formula & case & theory & remark & smallest bond length between Si of the adsorbate and Ta of the surface [angstrom] & smallest bond length between H of the adsorbate and Ta of the surface [angstrom] & maximum Si-H bond length within the adsorbate [angstrom] & r_max(Si–Si), adsorbate-internal bonds [angstrom] \\
\hline
SiH3SiHSiH3 on Si-terminated TaSi2(10-12) with 17.7 Ta atoms per nm² preadsorbed & surface cell area 1.53 nm² & rev-vdW-DF2 & the layer has a lower arrangement that the search missed & 2.59 & 1.93 & 1.74 & 2.41 \\